Calculated properties

formula	space group	system	method	remark	total spin moment m_s of the cell [μ_B]	largest single-site spin moment (m_max) [μ_B]
Al2TeSe	P3m1	Cd substituting for Al (site 2 of 4), 1 in 16	HSE06+D3(BJ)	doubtful	0.500	0.045